Calculated properties

According to DFT (PBE), Rb$_{3}$Cl$_{2}$Br (P-6m2) (uniaxial strain ε = +2.4% along [0001]) has an energy difference ΔE with respect to the unstrained lattice of 1.674 meV atom⁻¹ and a stress along the uniaxial loading direction (positive for tension) of 0.610 GPa.